Computed values

[LAK on r2SCAN geometries] melt-quenched amorphous InGaZnO₄ (quench rate 270 K/ps), O atom (bonded to 2 In and 1 Ga at 1.91 to 2.10 Å), defect-free, melt-quenched sample 4 (remark: such values missed their lab check; a learned potential made the glass): ¹⁷O quadrupole coupling C_Q (eQV_zz/h) = 4.58 MHz